Calculated properties

formula & system & theory & net spin on the atom (in its Voronoi cell) [electrons] \\
\hline
Si-I & Cr–Al defect pair (Cr$_{\mathrm{i}}$–Al$_{\mathrm{Si}}$), charge 0, spin 5/2, about C3v symmetry, nucleus: Si with 4 Si at 2.36 Å, 4.53 Å from the atom with the most spin, mean of 3 alike & DD-PBE0 on HSE06 geometries & 0.010 \\